First-principles data

RbPu(SO4)2 [P2/c] | r²SCAN+U | average Bader volume of Rb 26.8 Å3 | average Bader volume of Pu 17.9 Å3 | average Bader volume of S 3.6 Å3 | average Bader volume of O 16.6 Å3
Ba2Ag2CuMgF14 [P-1] | r²SCAN+U | average Bader volume of Ag 12.3 Å3 | average Bader volume of Ba 23.0 Å3 | average Bader volume of Cu 8.9 Å3 | average Bader volume of Mg 5.1 Å3 | average Bader volume of F 13.5 Å3
AuI7 [P-1] | r²SCAN+rVV10 | average Bader volume of Au 24.9 Å3 | average Bader volume of I 42.6 Å3
CaLaAuTe3 [C2/m] | r²SCAN+rVV10 | average Bader volume of Ca 15.4 Å3 | average Bader volume of La 22.7 Å3 | average Bader volume of Au 28.0 Å3 | average Bader volume of Te 41.3 Å3
Ti4CoPd3 [P4/mmm] | r²SCAN | average Bader volume of Ti 10.6 Å3 | average Bader volume of Co 16.4 Å3 | average Bader volume of Pd 20.3 Å3
Nb3Ni5Sb5 [C2] | r²SCAN | average Bader volume of Nb 14.9 Å3 | average Bader volume of Ni 15.6 Å3 | average Bader volume of Sb 26.4 Å3
V3IrPt2 [P4/mmm] | r²SCAN | average Bader volume of V 9.6 Å3 | average Bader volume of Ir 18.1 Å3 | average Bader volume of Pt 18.7 Å3
Nd12Re5C15 [P-62m] | r²SCAN | average Bader volume of Nd 19.3 Å3 | average Bader volume of Re 21.6 Å3 | average Bader volume of C 14.7 Å3